DFT results

1. cadmium ruthenium oxide CdRuO4 (No. 13), temperature: 300: HSE06 hybrid DFT (remark: without scattering by spins) lattice thermal conductivity (LTC) along the highest-LTC direction, HSE06-BTE, 300 K 4.31 W/(m·K), mean phonon thermal conductivity κ_ph at 300 K for isotopically pure material (Boltzmann transport, HSE06) 2.88 W/(m·K), lattice thermal conductivity κ_a at 300 K (Boltzmann transport, HSE06 hybrid functional) 2.62 W/(m·K), lattice contribution to the thermal conductivity along b at 300 K (Boltzmann transport, HSE06 hybrid functional) 4.31 W/(m·K), BTE-predicted c-direction phonon thermal conductivity κ_ph at 300 K in HSE06 1.68 W/(m·K)
2. MgZn7Se8 (F-43m): HSE06 hybrid DFT lattice thermal conductivity (LTC) along the highest-LTC direction, HSE06-BTE, 300 K 12.56 W/(m·K)
3. Mg4CdSe5 (R3m): HSE06 hybrid DFT lattice thermal conductivity (LTC) along the highest-LTC direction, HSE06-BTE, 300 K 11.95 W/(m·K), HSE06 isotope effect P = κ_pure/κ_nat − 1 on the lattice thermal conductivity at 300 K 5.9 %
4. RbErZnSe3 (Cmcm): HSE06 hybrid DFT lattice thermal conductivity (LTC) along the highest-LTC direction, HSE06-BTE, 300 K 1.93 W/(m·K)
5. cadmium tin fluoride CdSnF6 (No. 148): HSE06 hybrid DFT lattice thermal conductivity (LTC) along the highest-LTC direction, HSE06-BTE, 300 K 1.38 W/(m·K)
6. InCa2SbN4 (No. 31): HSE06 hybrid DFT lattice thermal conductivity (LTC) along the highest-LTC direction, HSE06-BTE, 300 K 23.38 W/(m·K)
7. strontium rhodium oxide SrRh2O4 (No. 62): HSE06 hybrid DFT lattice thermal conductivity (LTC) along the highest-LTC direction, HSE06-BTE, 300 K 50.18 W/(m·K), HSE06 isotope effect P = κ_pure/κ_nat − 1 on the lattice thermal conductivity at 300 K 0.95 %
8. yttrium molybdenum boride YMoB4 (No. 55), temperature: 300: HSE06 hybrid DFT lattice thermal conductivity (LTC) along the highest-LTC direction, HSE06-BTE, 300 K 54.51 W/(m·K), mean phonon thermal conductivity κ_ph at 300 K for isotopically pure material (Boltzmann transport, HSE06) 53.55 W/(m·K), relative contribution of four-phonon processes to the scattering of heat-carrying modes at 300 K, from the Boltzmann transport equation with HSE06 1.5 %, phonon mean free path at which the normalized cumulative κ_L reaches 0.5 (BTE with HSE06, T = 300 K) 227.3 nm, lattice thermal conductivity κ_a at 300 K (Boltzmann transport, HSE06 hybrid functional) 48.83 W/(m·K), lattice contribution to the thermal conductivity along b at 300 K (Boltzmann transport, HSE06 hybrid functional) 44.71 W/(m·K)
9. SrGeTeO6 (P312), temperature: 300: HSE06 hybrid DFT lattice thermal conductivity (LTC) along the highest-LTC direction, HSE06-BTE, 300 K 12.65 W/(m·K), mean phonon thermal conductivity κ_ph at 300 K for isotopically pure material (Boltzmann transport, HSE06) 10.47 W/(m·K), relative contribution of four-phonon processes to the scattering of heat-carrying modes at 300 K, from the Boltzmann transport equation with HSE06 4.5 %, phonon mean free path at which the normalized cumulative κ_L reaches 0.5 (BTE with HSE06, T = 300 K) 36.2 nm, lattice thermal conductivity κ_a at 300 K (Boltzmann transport, HSE06 hybrid functional) 12.65 W/(m·K), lattice contribution to the thermal conductivity along b at 300 K (Boltzmann transport, HSE06 hybrid functional) 12.65 W/(m·K)
10. chalcopyrite silver indium diselenide, temperature: 300: HSE06 hybrid DFT lattice thermal conductivity (LTC) along the highest-LTC direction, HSE06-BTE, 300 K 1.55 W/(m·K), mean phonon thermal conductivity κ_ph at 300 K for isotopically pure material (Boltzmann transport, HSE06) 1.52 W/(m·K), relative contribution of four-phonon processes to the scattering of heat-carrying modes at 300 K, from the Boltzmann transport equation with HSE06 32.8 %, phonon mean free path at which the normalized cumulative κ_L reaches 0.5 (BTE with HSE06, T = 300 K) 82.0 nm, lattice thermal conductivity κ_a at 300 K (Boltzmann transport, HSE06 hybrid functional) 1.49 W/(m·K), lattice contribution to the thermal conductivity along b at 300 K (Boltzmann transport, HSE06 hybrid functional) 1.49 W/(m·K) [expt.: thermal conductivity = 3 W/(m K) (chalcopyrite, 300 K)]
11. Li8TiO6 (P63cm), temperature: 300: HSE06 hybrid DFT lattice thermal conductivity (LTC) along the highest-LTC direction, HSE06-BTE, 300 K 5.97 W/(m·K), mean phonon thermal conductivity κ_ph at 300 K for isotopically pure material (Boltzmann transport, HSE06) 6.02 W/(m·K), relative contribution of four-phonon processes to the scattering of heat-carrying modes at 300 K, from the Boltzmann transport equation with HSE06 6.5 %, phonon mean free path at which the normalized cumulative κ_L reaches 0.5 (BTE with HSE06, T = 300 K) 25.3 nm, lattice thermal conductivity κ_a at 300 K (Boltzmann transport, HSE06 hybrid functional) 5.97 W/(m·K), lattice contribution to the thermal conductivity along b at 300 K (Boltzmann transport, HSE06 hybrid functional) 5.97 W/(m·K)
12. MgGeAs2 (I-42d), temperature: 300: HSE06 hybrid DFT lattice thermal conductivity (LTC) along the highest-LTC direction, HSE06-BTE, 300 K 17.12 W/(m·K), mean phonon thermal conductivity κ_ph at 300 K for isotopically pure material (Boltzmann transport, HSE06) 16.11 W/(m·K), relative contribution of four-phonon processes to the scattering of heat-carrying modes at 300 K, from the Boltzmann transport equation with HSE06 9.9 %, phonon mean free path at which the normalized cumulative κ_L reaches 0.5 (BTE with HSE06, T = 300 K) 177.3 nm, lattice thermal conductivity κ_a at 300 K (Boltzmann transport, HSE06 hybrid functional) 15.04 W/(m·K), lattice contribution to the thermal conductivity along b at 300 K (Boltzmann transport, HSE06 hybrid functional) 15.04 W/(m·K)
13. Al5O9B (No. 36): HSE06 hybrid DFT lattice thermal conductivity (LTC) along the highest-LTC direction, HSE06-BTE, 300 K 11.66 W/(m·K), HSE06 isotope effect P = κ_pure/κ_nat − 1 on the lattice thermal conductivity at 300 K 0.22 %
14. ferroelectric LiTaO3 (R3c), temperature: 300: HSE06 hybrid DFT lattice thermal conductivity (LTC) along the highest-LTC direction, HSE06-BTE, 300 K 7.28 W/(m·K), mean phonon thermal conductivity κ_ph at 300 K for isotopically pure material (Boltzmann transport, HSE06) 5.98 W/(m·K), relative contribution of four-phonon processes to the scattering of heat-carrying modes at 300 K, from the Boltzmann transport equation with HSE06 7.5 %, phonon mean free path at which the normalized cumulative κ_L reaches 0.5 (BTE with HSE06, T = 300 K) 17.3 nm, lattice thermal conductivity κ_a at 300 K (Boltzmann transport, HSE06 hybrid functional) 5.31 W/(m·K), lattice contribution to the thermal conductivity along b at 300 K (Boltzmann transport, HSE06 hybrid functional) 5.31 W/(m·K) [expt.: thermal conductivity = 4.2 W/(m K) (single crystal)]
15. indium aluminum phosphide In2AlP3 (No. 119): HSE06 hybrid DFT lattice thermal conductivity (LTC) along the highest-LTC direction, HSE06-BTE, 300 K 40.27 W/(m·K)
16. MgAg2SiTe4 (No. 121), temperature: 300: HSE06 hybrid DFT lattice thermal conductivity (LTC) along the highest-LTC direction, HSE06-BTE, 300 K 1.49 W/(m·K), mean phonon thermal conductivity κ_ph at 300 K for isotopically pure material (Boltzmann transport, HSE06) 1.42 W/(m·K), relative contribution of four-phonon processes to the scattering of heat-carrying modes at 300 K, from the Boltzmann transport equation with HSE06 24.7 %, phonon mean free path at which the normalized cumulative κ_L reaches 0.5 (BTE with HSE06, T = 300 K) 40.4 nm, lattice thermal conductivity κ_a at 300 K (Boltzmann transport, HSE06 hybrid functional) 1.49 W/(m·K), lattice contribution to the thermal conductivity along b at 300 K (Boltzmann transport, HSE06 hybrid functional) 1.49 W/(m·K)